Calculated properties

| formula | symmetry | functional | density of states at the Fermi level [per eV per atom] |
|---|---|---|---|
| Ca3Pd2Zn9 | Immm | DFT-r2SCAN | 0.40 |
| Y4PS3 | Pm-3m | DFT-r2SCAN | 0.38 |
| Sc2Pd3Al | P-3m1 | DFT-r2SCAN | 0.54 |
| La2Ni4Zn5 | Fmmm | DFT-r2SCAN | 0.51 |
| Dy5Ge3B | P63/mcm | DFT-r2SCAN | 0.76 |
| Sc3Sn | Pm-3m | DFT-r2SCAN | 0.63 |
| Tl4SnSe3 | I4/mcm | r2SCAN+rVV10 | 0.004 |
| Y3Pt3Ga8 | C2/m | DFT-r2SCAN | 0.30 |